Computed values

Formula, Space group, Theory, Result
Zr2VIr5B2, P4/mbm, PBE, heat of formation -0.69 eV atom⁻¹
Li4OsO5, I4/m, r²SCAN, shear modulus G 71.5 GPa; elastic modulus 170 GPa